With r²SCAN, we obtain for the (01-12) facet of Zr3Y5N8 (space group R-3m, No. 166) a surface formation energy of 1.32 J m⁻².
With r2SCAN+rVV10, we obtain for the (01-15) facet of MnLi2Br6 (space group R-3, No. 148) a surface formation energy of 0.21 J m⁻².
Calculations on the (0 0 1) facet of Cd2TeSe (space group P-4m2, No. 115) with r²SCAN yield a surface formation energy of 0.39 J m⁻².
With r²SCAN, we obtain for the (1 0 0) facet of B1 ThC a surface formation energy of 0.88 J m⁻².